Calculated properties

nitrogen on the oxygen site near the interface of SiO2 on polar-face Al0.25Ga0.75N, 5.5 Å into the amorphous SiO2 from interface 2, the N face, (000-1), of Al0.25Ga0.75N against SiO2, at a site bonded to 2 Si by TASK (remark: one site in one model; shallow levels aren't counted; its depth differs with its charge) -> stable charge with the Fermi level at the VBM of Al0.25Ga0.75N 2 e, stable charge with the Fermi level at the CBM of Al0.25Ga0.75N -1 e
a-InGaZnO (In:Ga:Zn = 4:1:1), In atom (bonded to 4 O; 2.56 Å from the defect) at interstitial H (charge +1; as a hydroxyl; nearest metals Zn at 2.4 Å, Ga at 2.5 Å, In at 2.6 Å, In at 2.8 Å and In at 2.9 Å) by r²SCAN (remark: not checked against measurements; a learned potential made the glass; without the cell's charged background, about 0.2 eV higher per unit of positive charge; with the core hole its sign may differ) -> initial-state In 1s binding-energy shift (relative to its element's mean in the defect-free film) 0.55 eV, initial-state In 1s binding-energy shift (relative to the same atom without the defect) 0.35 eV
Ge4Se3S (P-1), interstitial Mo, an ordered alloy by HSE -> distance from the Mo atom to its nearest neighbour, S (charge +3) 2.42 Å, distance from the Mo atom to its nearest neighbour, S (charge +2) 2.40 Å, distance from the Mo atom to its nearest neighbour, Ge (charge 0) 2.37 Å, distance from the Mo atom to its nearest neighbour, Ge (charge -2) 2.46 Å
the reaction MoCp(CO)2(NO)* + H* → Mo(CO)2(NO)* + CpH* on Mo(111) by r2SCAN+rVV10//rev-vdW-DF2 (remark: this method puts whole depositions too far uphill; an adsorbate's ring lies on the surface, and has nearly left its metal) -> reaction energy (each species adsorbed separately) 0.48 eV
metathesis reaction ScBr3 + SiH2I2 → ScBr2I + SiH2BrI in the gas phase by ωB97X-D3(BJ) -> activation entropy at 298 K and 1 bar (from separated reactants, singlet path) -176.7 J/(mol K), zero-point contribution to the activation enthalpy (from separated reactants, singlet path) 2.3 kJ/mol
fluorinated monoclinic ZrO2(-111), with 18.0 F per nm², reaction Zr* + 4 F* + 3 CF3COOH(g) → Zr vacancy + ZrF(CF3COO)3(g) + 3 HF(g) at a top Zr atom (originally bonded to 6 F; already out on the surface, 6.4 Å from its lattice site), in a rebuilt form of the surface, 1.33 nm² cell by RPBE//r2SCAN+rVV10 (remark: r2SCAN+rVV10 missed its lab check on which materials etch; the surface has many rebuilt forms, and lower ones may exist; the surface is metastable, as it has a lower form) -> overall reaction energy per atom removed 2.23 eV
amorphous HfO2 on amorphous InGaZn4O7, O atom (bonded to 1 Zn at 1.95 Å and 2 Hf at 2.05 to 2.16 Å; 4.1 Å from the defect's centre; at the interface) at an O vacancy with added 2 H (charge +4; 1.2 Å into the amorphous InGaZn4O7 from the interface) in a stack by HSE06 ΔSCF (remark: atoms' shifts narrowly missed their lab check; one small model of the interface; includes a wider rearrangement of the stack; the passivant doesn't stay bonded at the defect) -> core-level O 1s binding-energy shift (relative to the mean line inside the atom's own layer without the defect) -0.16 eV
a single Pt adatom at a close-packed step of Ag(100) by RPBE (remark: the same calculation in r2SCAN+rVV10 missed its lab check on metal adatoms; the adatom is metastable, as it's lower once it enters or rearranges the surface) -> adsorption energy at the step's foot, from the free atom (negative if bound) -3.954 eV
protolytic elimination of HBr from WBr3Cl2 + HCl to form WBr2Cl3 in the gas phase by ωB97M-V//ωB97X-D3(BJ) -> Eckart tunneling factor at the highest transition state (100 °C) 1.2, Eckart tunneling factor at the highest transition state (200 °C) 1.2, Eckart tunneling factor at the highest transition state (300 °C) 1.1, Eckart tunneling factor at the highest transition state (400 °C) 1.1
In2O3:F (Ia-3, [F] = 4.8×10²⁰ cm⁻³, 1.04% of O sites), periodic array of neutral dopants, at the undoped r2SCAN lattice, no spin-orbit coupling by TASK on r2SCAN geometries (remark: not checked against measurements) -> band velocity relative to the undoped band's (corrected for the array's band folding, at the Fermi surface) 1, spectral weight kept by the unfolded band (at the Fermi surface) 99 %, share of the band on F (at the Fermi surface) 0.2 %, share of the band on the replaced atom before doping (at the Fermi surface) 0.4 %
substitutionally H-doped MgZnO2 (Pmc21, 6.25% of O sites, 2.6×10²¹ cm⁻³), ordered alloy, periodic array of neutral dopants, site beside 2 Mg and 2 Zn, at the undoped r2SCAN lattice, site symmetry m, no spin-orbit coupling by HSE06 on r2SCAN geometries (remark: this method missed its lab check; another form is close in energy, and other methods may prefer it) -> calculated change in the band gap (undoped host with as many electrons in jellium) -0.304 eV, rise of the absorption edge (undoped host with as many electrons in jellium) 1.417 eV, optical effective mass (undoped host with as many electrons in jellium) 0.547 m_e, unscreened plasma energy (undoped host with as many electrons in jellium) 2.58 eV
a-InGaZnO (In:Ga:Zn = 2:1:3), O atom (bonded to 2 In and 1 Zn at 1.94 to 2.17 Å), defect-free, quenched sample 4 by r²SCAN (remark: such values missed their lab check; a learned potential made the glass) -> quadrupole coupling C_Q of ¹⁷O 3.25 MHz, field-gradient asymmetry η 0.77
4H-SiC (P63mc), Sc on Si's site next to Si on C's site, 4H polytype, charge +3, Cs symmetry, local vibrational mode: the 3rd highest of 3, mostly of atoms other than the defect's Si, in a phonon gap by PBEsol at r2SCAN's lattice (remark: its lab check passed, but had no case like this) -> harmonic wavenumber 634 cm-1
2H-CdS (P6₃mc) with I substituting for 2.78% of the S, 5.5×10²⁰ cm⁻³, periodic array of neutral dopants, at the undoped r2SCAN+rVV10 lattice, no spin-orbit coupling by TASK on r2SCAN geometries (remark: the same calculation in HSE06 missed its lab check) -> Fermi level above the valence band edge 3.564 eV, rise of the absorption edge 0.924 eV, optical effective mass of the electrons 0.397 m_e, unscreened plasma energy 1.39 eV
O vacancy with added 2 H near the interface of HfO2/SiO2 on Si(001) (model 2), 0.0 Å into the Si from interface 1, the upper (001) face of Si against SiO2 by r²SCAN (remark: one site in one model; not checked against measurements) -> passivation reaction energy (negative if exothermic) exchanging atoms with H2 molecules (Fermi level at mid-gap of Si) -0.26 eV
rutile SnO2 (P42/mnm), Rh on Sn's site, net spin 1 μB at charge 0 and 0 μB at charge -1 by DD-r2SCAN (remark: such values missed their lab check) -> emission width at 0 K (hole capture at charge -1) 0.52 eV
monoclinic hafnia, pair made of titanium replacing hafnium and sulfur replacing oxygen, charge -1, spin 1/2, on the O site with 3 Hf at a mean 2.08 Å, about C1 symmetry, nucleus: Hf with 7 O at 2.04 to 2.25 Å, 3.24 Å from the atom with the most spin by PBEsol on HSE06 geometries -> net spin on the atom (in its Voronoi cell) 0.011 electrons
orthorhombic antipolar HfO2 (space group No. 61, Pbca) containing aluminum on 6.25% and niobium on 6.25% of its cation sites, clamped to the polar phase's (001) plane at 0% biaxial strain, in its own lowest orientation, one quasi-random Hf28Al2Nb2O64 cell by r²SCAN (remark: not checked against measurements) -> energy relative to the polar Pca21 film 16.3 meV per formula unit
substitutional aluminum (Al_In) near the interface in an amorphous Al2O3-on-In3GaZn2O8 stack, both layers amorphous, 2.3 Å into the amorphous In3GaZn2O8 from interface 1, at a site bonded to 5 O by HSE (remark: one site in one model; a metastable level; the glass itself may hold the carrier; this method missed its lab check) -> transition level above valence band of amorphous In3GaZn2O8 (+1/0) 0.89 eV, transition level below conduction band of amorphous In3GaZn2O8 (+1/0) 1.38 eV, transition level above valence band of amorphous Al2O3 (+1/0) 0.73 eV, transition level below conduction band of amorphous Al2O3 (+1/0) 4.71 eV
RuTi (Pm-3m), vacancy-assisted hafnium migration, on Ti's site, paired with a vacancy of Ti by RPBE on r2SCAN geometries (remark: the same calculation in r2SCAN missed its lab check) -> activation energy of diffusion at a fixed vacancy concentration 2.48 eV
c-SrTiO3:F (Pm-3m) with F_O on 4.17% of O sites, 2.1×10²¹ cm⁻³, periodic array of neutral dopants, at the undoped r2SCAN lattice, no spin-orbit coupling by TASK on r2SCAN geometries (remark: not checked against measurements; forms that distort the whole host were lower) -> band velocity relative to the undoped band's (corrected for the array's band folding, at the Fermi surface) 0.89, spectral weight kept by the unfolded band (at the Fermi surface) 96 %, share of the band on F (at the Fermi surface) 0.1 %, share of the band on the replaced atom before doping (at the Fermi surface) 0.1 %
gaseous MoCl5(NiPr2), name: pentachloro(diisopropylamido)molybdenum by r2SCAN-D4//ωB97X-D3(BJ) (remark: not checked against measurements; this method's vertical and adiabatic electronic energies are in an impossible order, so at least one is poor) -> vertical ionization energy 8.12 eV, adiabatic electron affinity 4.06 eV, anion vertical detachment energy 3.88 eV
a-Ga-Zn-O (cation ratio Ga:Zn = 5:1), Ga atom (bonded to 4 O; 3.41 Å from the defect) at an O vacancy with one H 2.9 Å away (charge -1; as H on metal; the missing O was bonded to 3 Ga; the metals nearest to the vacant site are Ga at 1.5 Å, Ga at 1.6 Å, Ga at 2.1 Å, Ga at 3.1 Å and Ga at 3.5 Å) by LAK on r2SCAN geometries (remark: such values missed their lab check; a learned potential made the glass; metals trap two of the electrons; the sign means little, as η is near 1) -> quadrupole coupling C_Q of ⁷¹Ga 19.7 MHz
atomic N on the stepped Rh(211) surface, 1.4 N atoms/nm², most stable site by RPBE on rescaled rev-vdW-DF2 geometries (remark: the same calculation in rev-vdW-DF2 missed its lab check on pure metals) -> adsorption energy (N taken from gaseous NH3 minus 3/2 H2, negative if exothermic) 0.43 eV
aqueous [Cd(C3H3O4)(H2O)5]⁺, octahedral, singlet, ligand bound by 1 carboxyl O, protonated at carboxyl O; ligand, in any protonation state: malonate by ωB97M-V/SMD//B3LYP-D4 with no outer waters -> intrinsic atomic orbital charge on Cd 1.59 e, intrinsic atomic orbital charge on the malonate ligand -0.82 e, mean intrinsic atomic orbital charge per water ligand 0.05 e, intrinsic atomic orbital charge on the most positive H 0.432 e
gaseous Si(CH2SiMe3)Cl3, name: trichloro(trimethylsilylmethyl)silane by G0W0@ωB97X-D3(BJ)//ωB97X-D3(BJ) -> binding energy of occupied level 13 (counted from the highest, with levels of like energy grouped) 16.0 eV, binding energy of occupied level 14 (counted from the highest, with levels of like energy grouped) 17.4 eV
gallium(III) nitride, pair made of magnesium replacing gallium and arsenic replacing nitrogen, charge 0, spin 1/2, about C3v symmetry, nucleus: As with 3 Ga at 2.28 to 2.29 Å and 1 Mg at 2.52 Å, part of the defect and with the most spin by HSE -> quadrupole coupling eQVzz/h of ⁷⁵As 225 MHz, field-gradient asymmetry η 0.00, net spin on the atom (in its Voronoi cell) 0.525 electrons, net s spin on the atom (in its PAW sphere) 0.010 electrons, net p spin on the atom (in its PAW sphere) 0.307 electrons
the aqueous equilibrium [Mg(SO4)(H2O)5] ⇌ [Mg(SO4)(OH)(H2O)4]⁻ + H⁺, ligand, in any protonation state: sulfate by PBE0-D3(BJ)/SMD//B3LYP-D4 with 12 explicit outer waters (remark: the same calculation in ωB97M-V/SMD missed its lab check; the method's mean absolute error on like measurements is 2.2 log units) -> pKa at 25 °C 9.5
SiO2/GaN structure with polar interfaces, added F atom (bonded to 1 Si at 1.69 Å and 1 Ga at 2.06 Å with an angle of 120°; 1.0 Å into the amorphous SiO2 from the interface at the Ga face (0001) of GaN) at an O vacancy with added 2 F (charge 0; 0.9 Å into the amorphous SiO2 from the interface at the Ga face (0001) of GaN) in a stack by HSE06 ΔSCF (remark: atoms' shifts narrowly missed their lab check; one small model of the interface) -> core-level F 1s binding energy (from the valence band maximum of GaN, calibrated to one measured line) 684.58 eV
SiH2Cl2 adsorbed on Si-terminated TaSi2(10-12) precovered with 3.9 N(CH3)2 per nm², 1.53 nm² cell by rev-vdW-DF2 (remark: this method missed its lab check on clean surfaces; an adsorbed state may be short-lived; it may split as it lands; it binds differently on the clean surface) -> change in adsorption energy from the clean surface (positive if weaker) 0.52 eV
alpha-aluminum oxide, pair made of zinc replacing aluminum and carbon replacing oxygen, charge 0, spin 1/2, about C1 symmetry, nucleus: Al with 5 O at 1.85 to 1.99 Å and 1 C at 2.04 Å, 2.04 Å from the atom with the most spin by r2SCAN on HSE06 geometries (remark: this charge is never the stable one) -> quadrupole coupling eQVzz/h of ²⁷Al -5.29 MHz, net spin on the atom (in its Voronoi cell) 0.029 electrons
dissociation of adsorbed Si3H8 into SiH3SiHSiH3* and H* on the Ru/Si-terminated (110) surface of CsCl-type RuSi at an O precoverage of 12.3 nm⁻², 0.97 nm² cell by harmonic transition-state theory on rev-vdW-DF2 (remark: this method missed its lab check on clean surfaces' barriers; the surface itself rearranges; the layer rearranges into a lower form than its reference; an adsorbed state may be short-lived; it may split as it lands; the layer has a lower arrangement that the search missed; the barrier may be too high, as the path starts above the reactants' lowest state; counts from the reactant's rearranged layer; the top may be too high, as its layer is in a higher form than the reactant's; the search may have missed a lower arrangement of the layer; may include a further rebuilding of the surface; a lower path, on which other bonds change too, may exist) -> log10 of the forward rate constant in s⁻¹ (200 °C) 4.3, log10 of the forward rate constant in s⁻¹ (300 °C) 5.6, log10 of the forward rate constant in s⁻¹ (400 °C) 6.5